According to HSE06 hybrid DFT, P on Ge's site next to Y on Ge's site in α-quartz GeO2 (P3121) (charge +1, spin 1/2, about C1 symmetry, nucleus: Ge with 4 O at 1.71 to 1.77 Å, 4.04 Å from the atom with the most spin) (remark: a lower, rearranged state exists; the isotropic part lacks core polarization) has an isotropic component of the germanium-73 hyperfine tensor of 1.18 MHz and an anisotropic ⁷³Ge hyperfine coupling constant b (A∥ = a + 2b) of -0.07 MHz.
At the DD-PBE0 on HSE06 geometries level, S_O–S_O in monoclinic hafnium dioxide (charge -1, spin 1/2, on the O site with 3 Hf at a mean 2.08 Å and the O site with 3 Hf at a mean 2.08 Å, about C1 symmetry, nucleus: Hf with 5 O at 2.08 to 2.38 Å and 2 S at 2.41 to 2.45 Å, with the most spin) shows a Voronoi spin population of the atom of 0.277 electrons.
At the harmonic transition-state theory on optB88-vdW//rev-vdW-DF2 level, CHOH* → CH* + OH* on the Al/Cu-terminated η2-CuAl(001) surface, indexed with b < c < a (remark: the same calculation in rev-vdW-DF2 missed its lab check on barriers) shows a log10 of the forward rate coefficient in s⁻¹ at 200 °C of 11.9, a log10 of the forward rate coefficient in s⁻¹ at 300 °C of 12.2, a log10 of the forward rate coefficient in s⁻¹ at 400 °C of 12.4 and a log10 of the reverse rate constant in s⁻¹ at 300 °C, per site at unit coverages of -1.6.
According to LC-ωPBE-D3(BJ)/SMD//B3LYP-D4, the wet-etch reaction in which aqueous OH⁻ breaks the Si-Si bond of silicon modeled as a SiF3-SiH(SiH3)2 cluster (associative pathway, 3 additional explicit waters, etchant concentration 1 mol/L) (remark: this method missed its lab check; in ωB97M-V/SMD it lies below a neighboring minimum, so is no barrier from that side) has a Gibbs free energy of TS3 (H transfer) relative to the separated reactants at 25 °C of -12.3 kJ mol⁻¹ and a ΔG(TS4) vs. separated reactants (H transfer, 25 °C) of -6.1 kJ mol⁻¹.
According to PBEsol on rescaled r2SCAN geometries, a free-standing (110) nanofilm (thickness 1.6 nm) of ditantalum silicide (I4/mcm) (atomic layers: 15, termination: Ta on Si (both faces), unrelaxed first interlayer spacing: 0.75 Å, temperature: 300 K, current direction: [1-1-1]) (remark: not checked against measurements) has a ballistic conductance divided by width (G_b/W) of 11.0 G₀/nm, an area-normalized ballistic conductance of 0.536 ×10¹⁵ S/m², a (G_bal/A)/(G_bal/A)_bulk of 1.21 and a CRTA conductivity divided by the bulk value at identical τ of 0.989.
At the r2SCAN meta-GGA level, an In atom (bonded to 5 O; to 6 O without the defect; 2.80 Å from the defect) at interstitial H (charge +1; as a hydroxyl; nearest metals Zn at 2.5 Å, In at 2.8 Å, In at 2.9 Å, In at 2.9 Å and In at 3.0 Å) in amorphous In-Ga-Zn oxide (In:Ga:Zn = 10:1:1) (remark: not checked against measurements; a learned potential made the glass; without the cell's charged background, about 0.2 eV higher per unit of positive charge; with the core hole its sign may differ) shows a ΔE_B(In 1s, initial state) with respect to the pristine-film In average of 0.12 eV and a defect-induced initial-state shift in the In 1s binding energy of the same atom of 0.17 eV.
At the optB86b-vdW on r2SCAN geometries level, dissolved Pt in TiSi2 (Cmcm) (rich limits set by the pure elements or spontaneous vacancies, ignoring other compounds) (remark: the same calculation in r2SCAN missed its lab check) shows an equilibrium activation energy Q for diffusion via Ti vacancies in the Ti-rich limit, measured from its lowest-energy site of 10.66 eV, a Ti-rich equilibrium activation enthalpy of diffusion via V_Si, with its most stable site as the zero of energy of 1.44 eV, a Si-rich equilibrium activation enthalpy of diffusion via V_Ti, with its most stable site as the zero of energy of 6.42 eV and an equilibrium activation energy Q for diffusion via Si vacancies in the Si-rich limit, measured from its lowest-energy site of 2.29 eV.
According to r2SCAN meta-GGA, Li_Al–B_Al in wurtzite aluminum nitride (q = -2) (remark: such values missed their lab check, which had only other elements) has an Al 2p XPS binding energy shift from the pristine host (initial-state approximation, one atom 4.1 Å away from the defect center) of -1.19 eV.
According to r2SCAN ΔSCF on r2SCAN+rVV10 geometries, a surface Ti atom (bonded to 6 O; 1.5 Å below the adsorbate-free surface's top heavy atom) beside reacted SiH2I2 (split into H2ISi (on O) and I (on Ti)) on hydroxylated (001) surface of anatase TiO2 with 4.7 terminal OH groups per nm² (coverage 0.78 × 10¹⁴ cm⁻²) (remark: its lab check passed, but had no case like this; the real surface's full reconstruction is left out; other products may be lower; less sure for a transition metal in a compound) has an initial-state component of the Ti 2p3/2 binding energy shift with respect to the substrate line of -0.73 eV.
According to r2SCAN on HSE06 geometries, Cd_Ga–Cd_Ga in cubic gallium(III) phosphide (charge -1, spin 1/2, about C2v symmetry, nucleus: P with 4 Ga at 2.35 to 2.36 Å, 3.74 Å from the atom with the most spin, mean of 4 alike) has a Voronoi spin population of the atom of 0.018 electrons.
According to RPBE//rev-vdW-DF2, the formation of SiH3* and HCl* from SiH4* and Cl* on the silicon-terminated HfSi(210) surface (indexed with b < c < a) (remark: the path's real top is probably higher; only an estimate, as no saddle converged; a reactant or product has no intact minimum) has an energy barrier measured from the isolated adsorbed reactants of 2.02 eV.
According to HSE06-D3(BJ)//r2SCAN+rVV10, the reaction O-WCl4* + BH3 → O-WHCl3* + BH2Cl (ligand swap with a co-reactant; following O-H* + WCl5 → O-WCl4* + HCl; the grafted W is bonded to one O and one OH of the surface) on α-cristobalite SiO2(101) with 4.9 single Si-OH groups per nm² (surface supercell of 1.63 nm²) (remark: not checked against measurements) has an E_ads of the unreacted molecule (negative = bound) of -1.11 eV, a reaction energy ΔE, separated reactants → separated products of -0.07 eV, an energy change from the separated reactants to the separated products, at the energetically preferred site found of 0.00 eV, a reaction energy from separated reactants to adsorbed products, before desorption of -0.94 eV and a desorption energy of the volatile product of 0.88 eV.